DFT results

Crystal	System	Method	Remark	Shortest C-Si distance from the solute [Å]	Shortest C-Ti distance from the solute [Å]	C solute charge from Bader analysis [e]	m_Hirshfeld of the C solute [μB]	Atomic volume of the C solute (Voronoi) [Å^3]
interstitial C at the coincidence interface of C54 TiSi2(001) with two sheets of graphene	most stable site, one solute atom per 0.59 nm², matched at 1:4 surface cells, rotated by 0.1°, graphene strained by -2.8% and -3.4%, with a the shortest axis and c the longest	r2SCAN+rVV10	an idealized interface, with no sites tried inside the graphene	1.80	2.12	-2.53	0.00	11.0